wurtzite AlN, S on the N site, defects of charge +1 at 1×10²⁰ cm⁻³, no scattering by free electrons or holes, mean over crystal directions by PBEsol (partly with r2SCAN force constants) + T-matrix and Boltzmann transport (remark: the same calculation in r2SCAN missed its lab check on dopants that give free carriers; the defect's scattering is probably a little low) → lattice thermal conductivity at 300 K (with only the defect's force-constant change) 199 W/(m K)
gas-phase oxidative addition Ru(C2H5)Cp(CO) + HI → RuH(C2H5)CpI(CO) by transition-state theory with Eckart tunneling on r2SCAN-D4//ωB97X-D3(BJ) (remark: the same calculation in ωB97M-V missed its lab check on rates; may be far slower at low pressure) → log10 of the rate constant in cm³ molecule⁻¹ s⁻¹ (100 °C, high-pressure limit) -15.3, log10 of the rate constant in cm³ molecule⁻¹ s⁻¹ (200 °C, high-pressure limit) -14.8, log10 of the rate constant in cm³ molecule⁻¹ s⁻¹ (300 °C, high-pressure limit) -14.5, log10 of the rate constant in cm³ molecule⁻¹ s⁻¹ (400 °C, high-pressure limit) -14.2